First-principles data

[r2SCAN] YWN2 (yttrium tungsten nitride) [P-1], (010) facet: surface energy γ = 1.65 J/m2
[r2SCAN] Ti5As3 (titanium arsenide) [Pnma], (011) facet: surface energy γ = 1.34 J/m2
[r2SCAN] Mg4HgS5 [R3m], (11-26) surface (remark: may be polar): surface energy γ = 0.76 J/m2
[r2SCAN+rVV10] La4Pb2Bi [I-42d], (100) surface: surface energy γ = 0.95 J/m2
[r2SCAN] YSF [Cmcm], (150) surface: surface energy γ = 0.56 J/m2
[r2SCAN] Ca23ZnSn4O32 (calcium zinc tin oxide) [Cmmm], (001) facet: surface energy γ = 0.79 J/m2
[r2SCAN] Mg3RuO6 [R-3], (21-34) surface: surface energy γ = 1.09 J/m2
[r2SCAN] SrGa2Te4 [Cccm], (131) surface: surface energy γ = 0.30 J/m2
[r2SCAN] monoclinic lanthanum oxyorthosilicate(10-1) slab: surface energy γ = 0.77 J/m2
[r2SCAN] Cr-Mn-Ga compound Cr2Mn3Ga [P-3m1], (01-12) facet: surface energy γ = 1.49 J/m2
[r2SCAN] calcium orthostannate (Ca2SnO4) [Pbca], (100) facet: surface energy γ = 1.20 J/m2
[r2SCAN+rVV10] ordered Hf0.5Ti0.5O2(101) slab [P21212]: surface energy γ = 1.47 J/m2
[r2SCAN] LaGaTe2 [P21/m], (012) surface: surface energy γ = 0.43 J/m2
[r2SCAN] Ni-Au-Sn compound NiAuSn2 [P-3m1], (10-10) facet, no spin: surface energy γ = 0.93 J/m2
[r2SCAN] Y-Co-Ni compound YCoNi [Imma], (101) facet: surface energy γ = 1.67 J/m2
[r2SCAN] LaCo4B [P6/mmm], (11-22) surface: surface energy γ = 1.66 J/m2
[r2SCAN] La1 Mn1 Nb1 O6 Sr1(011) slab [Pc] (remark: may be polar): surface energy γ = 1.19 J/m2
[r2SCAN] L11 NiCu [R-3m], (10-14) surface: surface energy γ = 2.16 J/m2
[r2SCAN] quadruple perovskite SrCu3Fe4O12(310) slab [Im-3]: surface energy γ = 1.19 J/m2
[r2SCAN+rVV10] Rb2PbO2 (rubidium lead oxide) [P-1], (01-1) facet: surface energy γ = 0.22 J/m2
[r2SCAN+rVV10] Zr-Be compound Zr2Be17 [R-3m], (02-21) facet: surface energy γ = 3.00 J/m2
[r2SCAN] Tb-Ni-Cu compound TbNi3Cu2 [P6/mmm], (10-10) facet, no spin: surface energy γ = 1.91 J/m2
[r2SCAN] Y8Rh5C12 (yttrium rhodium carbide) [C2/m], (201) facet: surface energy γ = 1.57 J/m2
[r2SCAN] ThRu3B2 (thorium ruthenium boride) [P6/mmm], (21-31) facet: surface energy γ = 2.16 J/m2
[r2SCAN] CaMg2As2 (calcium magnesium arsenide) [P-3m1], (20-21) facet: surface energy γ = 0.80 J/m2
[r2SCAN+rVV10] CeRh3B [Pm-3m], (111) surface: surface energy γ = 2.20 J/m2
[r2SCAN] Hf4N5 (hafnium nitride) [I4/m], (100) facet: surface energy γ = 1.70 J/m2
[r2SCAN] CoAl3O6 (cobalt aluminum oxide) [R3], (10-14) facet, no spin (remark: may be polar): surface energy γ = 2.45 J/m2
[r2SCAN] Ti5Rh6Al [Immm], (001) surface: surface energy γ = 2.21 J/m2
[r2SCAN] Ho-In compound Ho2In [P63/mmc], (10-12) facet: surface energy γ = 1.15 J/m2
[r2SCAN] K1 Mo2 O8 Sb1(01-1) slab [P-1]: surface energy γ = 0.23 J/m2
[r2SCAN] BiMg2VO6 (bismuth magnesium vanadium oxide) [Cmcm], (201) facet: surface energy γ = 0.92 J/m2